Q: What does optB88-vdW give for CuScO2 [R-3m] (with the lattice vectors of CuInO2)?
A: The wavenumber of the lowest-lying optical phonon at the Brillouin zone centre (negative if imaginary) is 124.5 cm⁻¹.

Task: estimate the LDA result for AlSi2TaO8 [I-4m2].
Answer: wavenumber of the lowest-lying optical phonon at the Brillouin zone centre (negative if imaginary) 48.48 cm⁻¹, average electronic part of the relative permittivity 4.118, long-wavelength refractive index n_∞ averaged over polarisation directions 2.029 and signed birefringence (n_ε − n_ω) 0.078

Task: estimate the PBE+D3(BJ) result for P4SeS5 [Cm] (at a pressure of 1 GPa).
Answer: wavenumber of the lowest-lying optical phonon at the Brillouin zone centre (negative if imaginary) 66.30 cm⁻¹

Task: estimate the MACE-MPA-0 (machine-learned potential) result for half-Heusler TiCoSb [F-43m] (at a pressure of 4 GPa).
Answer: wavenumber of the lowest-lying optical phonon at the Brillouin zone centre (negative if imaginary) 209.6 cm⁻¹

Task: estimate the PBE result for MgZnSe2 [P3m1].
Answer: wavenumber of the lowest-lying optical phonon at the Brillouin zone centre (negative if imaginary) 37.63 cm⁻¹

Task: estimate the r2SCAN result for La5Pb3Cl [P63/mcm].
Answer: wavenumber of the lowest-lying optical phonon at the Brillouin zone centre (negative if imaginary) 38.12 cm⁻¹

Q: What does MACE-MPA-0 (machine-learned potential) give for MgAg2 [Cmcm]?
A: The wavenumber of the lowest-lying optical phonon at the Brillouin zone centre (negative if imaginary) is 23.96 cm⁻¹.

Q: What does MACE-MPA-0+D3(BJ) (machine-learned potential) give for Cu2O [Pn-3m] (-1.5% uniaxial strain along [001])?
A: The wavenumber of the lowest-lying optical phonon at the Brillouin zone centre (negative if imaginary) is 47.25 cm⁻¹.